Simulation summary

Crystal & Case & Method & Remark & C$_{Q}$(¹⁴N) [MHz] \\
\hline
AlN & Ir$_{\mathrm{Al}}$, charge +1, spin 1/2, about C1 symmetry, nucleus: N with 3 Al at 1.87 to 1.92 Å and 1 Ir at 1.97 Å, 1.97 Å from the atom with the most spin & DD-PBE0 on HSE06 geometries & the sign means little, as η is near 1 & 1.69 \\